andalusite (Al2SiO5), As incorporated on the Al sublattice (5-fold site), 1-in-16 replacement
functional: hybrid DFT (HSE06)
calculated largest eigenvalue gap in the neighborhood of the Fermi level: 4.311 eV
calculated ε(lowest unoccupied) − ε(highest occupied): 4.311 eV
expt.: undoped Al2SiO5 (andalusite, Pnnm): band gap = 9.2 eV (300 K, normal-incidence specular reflectance)

Zr2N (I41/amd, #141), O incorporated on the N sublattice, 1-in-10 replacement
functional: hybrid DFT (HSE06)
electronic density of states near the Fermi level (within about 0.4 eV): 0.339 states/eV per atom

KCdFBrCl (Pm, #6)
functional: DFT (r2SCAN)
remark: doubtful
hole effective mass (harmonic mean over directions): 1.287 m0

Pd3Ge (I4/mcm, #140)
functional: MS0
electronic density of states near the Fermi level (within about 0.4 eV): 0.339 states/eV per atom

BaAu3Si (I4mm, #107), Zn incorporated on the Au sublattice (9-fold site), 1-in-15 replacement
functional: HISS
electronic density of states near the Fermi level (within about 0.4 eV): 0.306 states/eV per atom

Ca3PdAl3Ge2 (P-62m, #189)
functional: DFT (PBEsol)
C44: 67.64 GPa
νH: 0.217
vL (polycrystal): 5.736 km/s
polycrystalline transverse sound velocity: 3.448 km/s
Debye temperature from elastic wave velocities: 418.6 K

MoPd2 (Cmcm, #63), (100) face, 4.1 Å thick film
functional: DFT (LDA)
remark: doubtful: it includes the strain energy of another functional's geometry
surface energy: 2.91 J m-2

InGaN2 (Amm2), neutral Ga vacancy (site 1 of 2), 32-atom cell
functional: r²SCAN+rVV10
calculated ε(lowest unoccupied) − ε(highest occupied): 0.182 eV